Computed values

ωB97M-V//r2SCAN+rVV10 predicts that the ligand transfer F* + TiCl4 → Cl* + TiFCl3, which hands Cl to a top Hf atom (originally bonded to 5 F and 3 O; already with 2 Cl in place of as many F; already 2.8 Å from its original site) on fluorinated m-HfO2(-111) with 18.3 F/nm² (1.31 nm² slab cell) (remark: r2SCAN+rVV10 missed its lab check on barriers; a higher saddle may lie on the way; a ligand has nearly transferred in the adsorbed state; a lower path may exist; the barrier may be largely the molecule's release from another site; the starting surface has a lower form; the surface is metastable, as it has a lower form) has an activation barrier (from the adsorbed state) of 1.60 eV.
r2SCAN+rVV10 predicts that the band of the Si-O stretch of OH bonded to Si (mixed with the bend of OH bonded to Si; motion of the slab's own bonds; the higher in wavenumber of 2 such; one mode per cell) at the reacting site before the step O-HfCl2(OH)* + H2O → O-HfCl(OH)2* + HCl (earlier: HfCl4 binds at O-H and loses Cl as HCl, then H2O replaces the grafted group's Cl with OH, releasing HCl) on Q³ α-cristobalite SiO2(101) surface (4.9 SiOH nm⁻²) (1.6 nm² per periodic cell) (remark: such values missed their lab check in r2SCAN+rVV10) has a harmonic wavenumber of 997 cm-1 and a harmonic wavenumber with D in place of H of 955 cm-1.